r2SCAN gives the (11-20) surface of GaInAsBi (space group P3m1) (4.3 Å film) an E_vac − E_CBM of 3.49 eV.